Calculated properties

Cl₆Cu₄FMn in F4̄3m by r²SCAN+U -> EFG asymmetry parameter η at the Cl site 0.03, absolute value of eQV_zz/h at the chlorine nucleus 25.1 MHz, position of the highest-frequency peak in the chlorine NQR spectrum 12.6 MHz, principal component of the electric field gradient at the fluorine site 0.00 ×10²¹ V/m²
TlCuScCl6 in C2 by r²SCAN+U+rVV10 -> chlorine 3p occupation number per atom 5.5, chlorine 3p band centre (filled states only, valence band top at zero) -2.08 eV
CaPb2Cl6 in P42/mnm by DFT-HSE06 -> calculated Eg (direct) 4.64 eV, calculated band gap with SOC 3.78 eV, calculated smallest direct gap including spin–orbit coupling (SOC) 3.94 eV
Ta₈TiW₂ in C2/m by DFT-r2SCAN -> log-log slope of magnetic moment versus volume 20.3, B 206 GPa